{"compound": "trigonal RbScGeBr6", "space_group": "P312", "system": "(11-20) surface, 3.5 Å film", "method": "sX-LDA", "electron affinity χ [eV]": 3.52}